Compound, System, Method, Remark, Adsorption energy relative to that on the clean surface (positive = destabilized) [eV]
HCHO* on Mo(110) at an EtCp precoverage of 2.3 nm⁻², 1.75 nm² surface supercell, r²SCAN+rVV10//rev-vdW-DF2, the same calculation in rev-vdW-DF2 missed its lab check on clean surfaces; the clean surface's cell may differ in width, 0.01
RhH(PF3)4 on Rh(111) with 1.9 preadsorbed PF3 per nm², 1.57 nm² surface supercell, optB88-vdW//rev-vdW-DF2, the same calculation in rev-vdW-DF2 missed its lab check on clean surfaces; it binds differently on the clean surface, -0.72
SiHCl3 on TaSi2(10-12) with Si termination and an F precoverage of 15.7 per nm², 1.53 nm² surface supercell, r²SCAN+rVV10//rev-vdW-DF2, the same calculation in rev-vdW-DF2 missed its lab check on clean surfaces; the surface itself rearranges; the layer rearranges into a lower form than its reference; an adsorbed state may be short-lived; the layer has a lower arrangement that the search missed; the search may have missed a lower arrangement of the layer; may include a further rebuilding of the surface, -0.01
MoO2Br2 adsorbed on Si-terminated tetragonal MoSi2(112) precovered with 6.5 Br per nm², 1.24 nm² cell, optB88-vdW//rev-vdW-DF2, the same calculation in rev-vdW-DF2 missed its lab check on clean surfaces; the surface itself rearranges; it may split as it lands; an adsorbed state may be short-lived; the layer has a lower arrangement that the search missed, 1.04
SiH2I2 adsorbed on Si-terminated IrSi(011) (axes b < a < c) precovered with 2.5 CH2CHCH2 per nm², 1.57 nm² surface supercell, optB88-vdW//rev-vdW-DF2, the same calculation in rev-vdW-DF2 missed its lab check on clean surfaces; it may split as it lands; an adsorbed state may be short-lived; it binds differently on the clean surface, 0.19
atomic I on Ru(0001) pre-covered by ethylbenzene at 1.3 molecules/nm², "1.59 nm² cell, PhEt: ethylbenzene", optB88-vdW//rev-vdW-DF2, the same calculation in rev-vdW-DF2 missed its lab check on clean surfaces; the clean surface's cell may differ in width, 0.14
SiH2Cl2* on Si-terminated PtSi(011) (b < a < c) at a preadsorbed Pt coverage of 17.7 nm⁻², 1.58 nm² surface supercell, rev-vdW-DF2, this method missed its lab check on clean surfaces; an adsorbed state may be short-lived; it may split as it lands; it binds differently on the clean surface, -0.28
Si2Cl6 adsorbed on Si-terminated Mo3Si(110) precovered with 7.4 Cl per nm², 1.35 nm² cell, optB88-vdW//rev-vdW-DF2, the same calculation in rev-vdW-DF2 missed its lab check on clean surfaces; it binds differently on the clean surface, 0.09
SiH3N(CH3)2 adsorbed on Ru/Si-terminated CsCl-type RuSi(110) precovered with 3.1 PF3 per nm², 0.97 nm² surface supercell, rev-vdW-DF2, this method missed its lab check on clean surfaces; it may split as it lands, 0.56
Co(iPr-dad)2 adsorbed on Si-terminated CoSi2(111) precovered with 16.1 Si per nm², "1.49 nm² cell, iPr-dad: 1,4-diisopropyl-1,4-diazabutadiene", r²SCAN+rVV10//rev-vdW-DF2, the same calculation in rev-vdW-DF2 missed its lab check on clean surfaces; it binds differently on the clean surface, -0.22
Al(C2H5)3 on Al/Sc-terminated Al3Sc(111) with 2.5 Me-amd nm⁻² preadsorbed, "2.03 nm² cell, Me-amd: N,N'-dimethylacetamidinate", optB88-vdW//rev-vdW-DF2, "the same calculation in rev-vdW-DF2 missed its lab check on clean surfaces; the layer rearranges into a higher form than its reference, and a lower one may exist; the clean surface's cell may differ in width", 0.39
Ni(PF3)4 on Ni/Si-terminated NiSi(111) at an initial Ni adatom coverage of 7.8 × 10¹⁴ cm⁻², 1.54 nm² surface supercell, rev-vdW-DF2, this method missed its lab check on clean surfaces; an adsorbed state may be short-lived; it binds differently on the clean surface, -0.22
Ti(N(CH3)2)2Cl2 adsorbed on Si-terminated C54-TiSi2(111) precovered with 8.8 Si per nm², 1.36 nm² surface supercell, RPBE//rev-vdW-DF2, the same calculation in rev-vdW-DF2 missed its lab check on clean surfaces; it binds differently on the clean surface, 0.66
CH3CH2OH adsorbed on Ir(111) precovered with 1.9 hfac per nm², "1.61 nm² cell, hfac: hexafluoroacetylacetonate", optB88-vdW//rev-vdW-DF2, the same calculation in rev-vdW-DF2 missed its lab check on clean surfaces; the clean surface's cell may differ in width, -0.39
AlH(CH3)2 on Al3Ta(110) with Al termination and an I precoverage of 5.7 per nm², 1.4 nm² surface supercell, r²SCAN+rVV10//rev-vdW-DF2, the same calculation in rev-vdW-DF2 missed its lab check on clean surfaces; an adsorbed state may be short-lived; it binds differently on the clean surface, 0.40
SiH4 adsorbed on Si-terminated tetragonal WSi2(112) precovered with 18.5 W per nm², 1.24 nm² cell, RPBE//rev-vdW-DF2, the same calculation in rev-vdW-DF2 missed its lab check on clean surfaces; an adsorbed state may be short-lived; it may split as it lands; the layer is metastable; it binds differently on the clean surface, -2.40